DFT results

Compound	Method	Remark	Thermochemical threshold at 0 K [eV]
gas-phase dissociative electron attachment e⁻ + TiCp2 → TiCp + Cp⁻	B2GP-PLYP-D3(BJ)//ωB97X-D3(BJ)	not checked against measurements; a ground state's spin is unsure	3.06
gas-phase ion-pair formation e⁻ + AsH2(NHMe) → AsH(NHMe)⁺ + H⁻ + e⁻	B2GP-PLYP-D3(BJ)//ωB97X-D3(BJ)	not checked against measurements	9.24